First-principles data

4H-SiC (P63mc), Mn on Si's site, 4H polytype, charge -1, spin 2, on the quasi-cubic site of Si, about Cs symmetry, nucleus: C with 3 Si at 1.85 to 1.87 Å and 1 Mn at 2.01 Å, 2.01 Å from the atom with the most spin
functional: PBEsol on HSE06 geometries
isotropic HFCC for ¹³C: -10.2 MHz
b(¹³C) (where A∥ = a + 2b): -1.15 MHz
N↑ − N↓ in the atom's Voronoi cell: -0.027 electrons